DFT results

compound & system & method & remark & result \\
\hline
amorphous In-Ga-Zn oxide (In:Ga:Zn = 1:1:2) & O atom (of a hydroxyl; neighbours Zn at 2.08 Å (which has 4 O), Zn at 2.11 Å (4 O), In at 2.13 Å (5 O); H at 0.988 Å; 0.99 Å from the defect) at interstitial H (charge +1; as a hydroxyl; nearest metals Zn at 2.4 Å, Zn at 2.6 Å, Ga at 2.6 Å, In at 2.8 Å and Ga at 2.8 Å), 1 eV broadening, energy scale calibrated to ZnO's measured peak & LAK with a full core hole on r2SCAN geometries & not checked against measurements; a learned potential made the glass & σ$_{peak}$ of the O K-edge absorption (single peak) 1.48 Mb \\
amorphous InGaZnO_x (In/Ga/Zn molar ratio 2/1/3) & O atom (neighbours Zn at 2.02 Å (which has 5 O), Ga at 2.07 Å (5 O), In at 2.15 Å (5 O), In at 2.25 Å (6 O)), defect-free, quenched sample 2, 1 eV broadening, energy scale calibrated to ZnO's measured peak & LAK with a full core hole on r2SCAN geometries & not checked against measurements; a learned potential made the glass & O K-edge σ$_{abs}$ at peak 1 of 3 0.87 Mb; oxygen K-edge photoabsorption cross section at peak 2 of 3 0.83 Mb; photoabsorption cross-section σ at the 3rd of 3 O K-edge peaks 0.61 Mb \\
In-Zn-O in the amorphous phase (In:Zn at. ratio 1:3) & mean spectrum of 56 random O atoms, defect-free, 1 eV broadening, energy scale calibrated to ZnO's measured peak & LAK with a full core hole on r2SCAN geometries & not checked against measurements; a learned potential made the glass & σ$_{peak}$ of the O K-edge absorption (single peak) 0.92 Mb \\
In-Ga-O in the amorphous phase (In:Ga at. ratio 2:1) & O atom (neighbours Ga at 1.90 Å (which has 5 O), In at 2.03 Å (4 O), In at 2.04 Å (5 O)), defect-free, quenched sample 1, 1 eV broadening, energy scale calibrated to ZnO's measured peak & r2SCAN with a full core hole & not checked against measurements; a learned potential made the glass & O K-edge σ$_{abs}$ at peak 1 of 4 0.95 Mb; oxygen K-edge photoabsorption cross section at peak 2 of 4 0.84 Mb; photoabsorption cross-section σ at the 3rd of 4 O K-edge peaks 0.44 Mb; σ$_{peak}$ (O K-edge, peak 4 of 4) 0.49 Mb \\
amorphous In-Zn oxide (In:Zn = 1:2) & O atom (neighbours Zn at 1.90 Å (which has 5 O), Zn at 1.99 Å (5 O), In at 2.12 Å (6 O), In at 2.27 Å (5 O)), defect-free, quenched sample 7, 1 eV broadening, energy scale calibrated to ZnO's measured peak & r2SCAN with a full core hole & not checked against measurements; a learned potential made the glass & O K-edge σ$_{abs}$ at peak 1 of 4 0.95 Mb; oxygen K-edge photoabsorption cross section at peak 2 of 4 0.91 Mb; photoabsorption cross-section σ at the 3rd of 4 O K-edge peaks 0.51 Mb; σ$_{peak}$ (O K-edge, peak 4 of 4) 0.47 Mb \\
In-Ga-O in the amorphous phase (In:Ga at. ratio 1:2) & O atom (neighbours Ga at 1.82 Å (which has 4 O), In at 2.06 Å (5 O), In at 2.12 Å (6 O)), defect-free, quenched sample 6, 1 eV broadening, energy scale calibrated to ZnO's measured peak & r2SCAN with a full core hole & not checked against measurements; a learned potential made the glass & O K-edge σ$_{abs}$ at peak 1 of 2 0.95 Mb; oxygen K-edge photoabsorption cross section at peak 2 of 2 0.88 Mb \\
amorphous InGaZnO_x (In/Ga/Zn molar ratio 10/1/1) & O atom (of a hydroxyl; neighbours In at 2.14 Å (which has 5 O), In at 2.17 Å (6 O); H at 0.966 Å; 0.97 Å from the defect) at interstitial H (charge +1; as a hydroxyl; nearest metals In at 2.8 Å, Zn at 2.8 Å, In at 2.9 Å, Ga at 3.4 Å and In at 3.7 Å), 1 eV broadening, energy scale calibrated to ZnO's measured peak & LAK with a full core hole on r2SCAN geometries & not checked against measurements; a learned potential made the glass; includes a lasting rearrangement of the glass & O K-edge σ$_{abs}$ at peak 1 of 4 1.09 Mb; oxygen K-edge photoabsorption cross section at peak 2 of 4 1.17 Mb; photoabsorption cross-section σ at the 3rd of 4 O K-edge peaks 0.69 Mb; σ$_{peak}$ (O K-edge, peak 4 of 4) 0.36 Mb \\
In-Zn-O in the amorphous phase (In:Zn at. ratio 1:5) & O atom (neighbours Zn at 1.99 Å (which has 5 O), Zn at 2.00 Å (4 O), Zn at 2.01 Å (4 O), Zn at 2.03 Å (4 O)), defect-free, quenched sample 3, 1 eV broadening, energy scale calibrated to ZnO's measured peak & r2SCAN with a full core hole & not checked against measurements; a learned potential made the glass & O K-edge σ$_{abs}$ at peak 1 of 3 1.07 Mb; oxygen K-edge photoabsorption cross section at peak 2 of 3 0.41 Mb; photoabsorption cross-section σ at the 3rd of 3 O K-edge peaks 0.42 Mb \\
reduced-density amorphous InGaZnO$_{4}$ (ρ = 5.53 g cm⁻³) & O atom (neighbours Ga at 1.77 Å (which has 3 O), In at 2.18 Å (5 O), In at 2.21 Å (5 O); 2.66 Å from the defect) at an O vacancy (charge +2; the missing O was bonded to 1 In, 1 Ga and 2 Zn; nearest metals Ga at 2.4 Å, In at 2.5 Å, Zn at 2.5 Å, Zn at 2.8 Å and Ga at 3.2 Å), 1 eV broadening, energy scale calibrated to ZnO's measured peak & r2SCAN with half a core hole & not checked against measurements; a learned potential made the glass & O K-edge σ$_{abs}$ at peak 1 of 4 1.21 Mb; oxygen K-edge photoabsorption cross section at peak 2 of 4 0.95 Mb; photoabsorption cross-section σ at the 3rd of 4 O K-edge peaks 0.74 Mb; σ$_{peak}$ (O K-edge, peak 4 of 4) 0.44 Mb \\
amorphous Ga-Zn oxide (Ga:Zn = 1:2) & O atom (neighbours Ga at 1.81 Å (which has 4 O), Zn at 1.92 Å (4 O), Zn at 1.94 Å (4 O)), defect-free, quenched sample 1, 1 eV broadening, energy scale calibrated to ZnO's measured peak & r2SCAN with half a core hole & not checked against measurements; a learned potential made the glass & O K-edge σ$_{abs}$ at peak 1 of 3 0.92 Mb; oxygen K-edge photoabsorption cross section at peak 2 of 3 1.09 Mb; photoabsorption cross-section σ at the 3rd of 3 O K-edge peaks 0.80 Mb \\
amorphous InGaZnO_x (In/Ga/Zn molar ratio 3/2/1) & O atom (neighbours Ga at 2.07 Å (which has 5 O), In at 2.13 Å (6 O), In at 2.16 Å (6 O), In at 2.27 Å (6 O)), defect-free, quenched sample 7, 1 eV broadening, energy scale calibrated to ZnO's measured peak & r2SCAN with half a core hole & not checked against measurements; a learned potential made the glass & O K-edge σ$_{abs}$ at peak 1 of 2 0.92 Mb; oxygen K-edge photoabsorption cross section at peak 2 of 2 1.05 Mb \\
Ga-Zn-O in the amorphous phase (Ga:Zn at. ratio 1:5) & O atom (of a hydroxyl; neighbours Zn at 1.94 Å (which has 4 O), Zn at 2.01 Å (4 O), Zn at 2.10 Å (4 O); H at 0.994 Å; 0.99 Å from the defect) at interstitial H (charge +1; as a hydroxyl; nearest metals Zn at 2.5 Å, Ga at 2.5 Å, Zn at 2.5 Å, Zn at 2.6 Å and Zn at 2.7 Å), 1 eV broadening, energy scale calibrated to ZnO's measured peak & LAK with a full core hole on r2SCAN geometries & not checked against measurements; a learned potential made the glass & O K-edge σ$_{abs}$ at peak 1 of 3 0.82 Mb; oxygen K-edge photoabsorption cross section at peak 2 of 3 1.37 Mb; photoabsorption cross-section σ at the 3rd of 3 O K-edge peaks 0.44 Mb \\
amorphous InGaZnO_x (In/Ga/Zn molar ratio 2/1/1) & O atom (of a hydroxyl; neighbours In at 2.20 Å (which has 5 O), Zn at 2.27 Å (4 O), In at 2.49 Å (6 O); H at 0.977 Å; 0.98 Å from the defect) at interstitial H (charge +1; as a hydroxyl; nearest metals Zn at 2.6 Å, In at 2.6 Å, In at 2.6 Å, Zn at 3.0 Å and Ga at 3.0 Å), 1 eV broadening, energy scale calibrated to ZnO's measured peak & r2SCAN with half a core hole & not checked against measurements; a learned potential made the glass & σ$_{peak}$ of the O K-edge absorption (single peak) 1.35 Mb \\
Ga-Zn-O in the amorphous phase (Ga:Zn at. ratio 2:1) & O atom (of a hydroxyl; neighbours Ga at 1.88 Å (which has 4 O), Ga at 1.88 Å (4 O); H at 1.015 Å; 1.01 Å from the defect) at interstitial H (charge +1; as a hydroxyl; nearest metals Ga at 2.4 Å, Ga at 2.6 Å, Zn at 2.6 Å, Ga at 2.6 Å and Zn at 3.2 Å), 1 eV broadening, energy scale calibrated to ZnO's measured peak & r2SCAN with half a core hole & not checked against measurements; a learned potential made the glass & O K-edge σ$_{abs}$ at peak 1 of 2 1.12 Mb; oxygen K-edge photoabsorption cross section at peak 2 of 2 1.58 Mb \\
amorphous InGaZnO_x (In/Ga/Zn molar ratio 1/3/6) & O atom (neighbours Ga at 1.84 Å (which has 4 O), Zn at 1.95 Å (4 O), Zn at 1.97 Å (5 O), Zn at 2.35 Å (5 O)), defect-free, quenched sample 5, 1 eV broadening, energy scale calibrated to ZnO's measured peak & LAK with a full core hole on r2SCAN geometries & not checked against measurements; a learned potential made the glass & O K-edge σ$_{abs}$ at peak 1 of 3 1.54 Mb; oxygen K-edge photoabsorption cross section at peak 2 of 3 0.47 Mb; photoabsorption cross-section σ at the 3rd of 3 O K-edge peaks 0.36 Mb \\
amorphous InGaZnO_x (In/Ga/Zn molar ratio 4/1/1) & O atom (of a hydroxyl; neighbours In at 2.09 Å (which has 6 O), In at 2.19 Å (5 O); H at 0.976 Å; 0.98 Å from the defect) at interstitial H (charge +1; as a hydroxyl; nearest metals Zn at 2.5 Å, In at 2.6 Å, In at 2.6 Å, In at 3.3 Å and Zn at 3.4 Å), 1 eV broadening, energy scale calibrated to ZnO's measured peak & r2SCAN with a full core hole & not checked against measurements; a learned potential made the glass & O K-edge σ$_{abs}$ at peak 1 of 2 1.17 Mb; oxygen K-edge photoabsorption cross section at peak 2 of 2 1.10 Mb \\
amorphous In-Zn oxide (In:Zn = 5:1) & O atom (neighbours Zn at 1.93 Å (which has 4 O), In at 2.07 Å (6 O), In at 2.10 Å (5 O)), defect-free, quenched sample 6, 1 eV broadening, energy scale calibrated to ZnO's measured peak & r2SCAN with half a core hole & not checked against measurements; a learned potential made the glass & O K-edge σ$_{abs}$ at peak 1 of 3 0.99 Mb; oxygen K-edge photoabsorption cross section at peak 2 of 3 0.78 Mb; photoabsorption cross-section σ at the 3rd of 3 O K-edge peaks 0.80 Mb \\
amorphous In-Ga-Zn oxide (In:Ga:Zn = 2:3:1) & O atom (of a hydroxyl; neighbours Ga at 1.88 Å (which has 4 O), In at 2.15 Å (6 O); H at 0.975 Å; 0.98 Å from the defect) at interstitial H (charge +1; as a hydroxyl; nearest metals Ga at 2.4 Å, Ga at 2.6 Å, In at 2.7 Å, Ga at 2.8 Å and Ga at 3.0 Å), 1 eV broadening, energy scale calibrated to ZnO's measured peak & r2SCAN with a full core hole & not checked against measurements; a learned potential made the glass & σ$_{peak}$ of the O K-edge absorption (single peak) 1.42 Mb \\
amorphous In-Ga-Zn oxide (In:Ga:Zn = 1:2:1) & O atom (neighbours Ga at 1.84 Å (which has 4 O), Zn at 2.01 Å (4 O), In at 2.11 Å (6 O), In at 2.59 Å (7 O)), defect-free, quenched sample 7, 1 eV broadening, energy scale calibrated to ZnO's measured peak & r2SCAN with half a core hole & not checked against measurements; a learned potential made the glass & O K-edge σ$_{abs}$ at peak 1 of 2 1.12 Mb; oxygen K-edge photoabsorption cross section at peak 2 of 2 1.14 Mb \\
amorphous Ga$_{2}$O$_{3}$ (a-Ga$_{2}$O$_{3}$) & O atom (neighbours Ga at 1.82 Å (which has 5 O), Ga at 1.82 Å (4 O), Ga at 1.93 Å (5 O)), defect-free, quenched sample 7, 1 eV broadening, energy scale calibrated to ZnO's measured peak & r2SCAN with half a core hole & not checked against measurements; a learned potential made the glass & O K-edge σ$_{abs}$ at peak 1 of 3 0.94 Mb; oxygen K-edge photoabsorption cross section at peak 2 of 3 1.05 Mb; photoabsorption cross-section σ at the 3rd of 3 O K-edge peaks 0.94 Mb \\
In-Ga-O in the amorphous phase (In:Ga at. ratio 1:5) & O atom (of a hydroxyl; neighbours Ga at 1.87 Å (which has 4 O), In at 2.19 Å (5 O); H at 0.999 Å; 1.0 Å from the defect) at interstitial H (charge +1; as a hydroxyl; nearest metals Ga at 2.4 Å, In at 2.6 Å, Ga at 2.7 Å, Ga at 2.9 Å and Ga at 3.0 Å), 1 eV broadening, energy scale calibrated to ZnO's measured peak & r2SCAN with half a core hole & not checked against measurements; a learned potential made the glass & O K-edge σ$_{abs}$ at peak 1 of 3 0.63 Mb; oxygen K-edge photoabsorption cross section at peak 2 of 3 1.56 Mb; photoabsorption cross-section σ at the 3rd of 3 O K-edge peaks 0.43 Mb \\
amorphous In-Ga-Zn oxide (In:Ga:Zn = 2:1:2) & O atom (neighbours Ga at 1.88 Å (which has 4 O), In at 2.06 Å (5 O), In at 2.30 Å (6 O); 2.24 Å from the defect) at an O vacancy (charge +2; the missing O was bonded to 2 In and 1 Ga; nearest metals Ga at 2.0 Å, In at 2.2 Å, In at 2.5 Å, Ga at 3.3 Å and Zn at 3.6 Å), 1 eV broadening, energy scale calibrated to ZnO's measured peak & r2SCAN with half a core hole & not checked against measurements; a learned potential made the glass; includes a lasting rearrangement of the glass & O K-edge σ$_{abs}$ at peak 1 of 6 0.81 Mb; oxygen K-edge photoabsorption cross section at peak 2 of 6 0.85 Mb; photoabsorption cross-section σ at the 3rd of 6 O K-edge peaks 0.85 Mb; σ$_{peak}$ (O K-edge, peak 4 of 6) 0.66 Mb; σ$_{peak}$ (O K-edge, peak 5 of 6) 0.65 Mb; σ$_{peak}$ (O K-edge, peak 6 of 6) 0.42 Mb \\